DFT results

Calculations on a gain peak (mostly the wag of CH2 bonded to two C) in the infrared difference spectrum (after less before, reacting groups only, field normal to the surface, 20 cm-1 line width) of the step O-H* + Si(nPr)Cl3 → O-Si(nPr)Cl2* + HCl on hydroxylated monoclinic HfO2(-111), with 2.3 terminal OH and 2.3 bridging OH per nm² (1.3 nm² cell) with r2SCAN+rVV10 (remark: such values missed their lab check in r2SCAN+rVV10; the product may have lower forms) yield a harmonic vibrational frequency of 1349 1/cm.

Calculations on the band of the rock of CH3 bonded to Si (the highest in wavenumber of 3 such; 3 modes per cell) at the reacting site before the step O-SiMe3* + HfCl4 → O-HfCl3* + SiMe3Cl (earlier: SiMe3(NMe2) binds at O-H and loses NMe2 as HNMe2) on alpha-cristobalite SiO2 (101) surface carrying 4.9 × 10¹⁴ single silanols/cm² (1.6 nm² cell) with DFT-PBEsol (remark: such values missed their lab check in r2SCAN+rVV10) yield a harmonic freq. (intensity-weighted avg.) of 830 1/cm.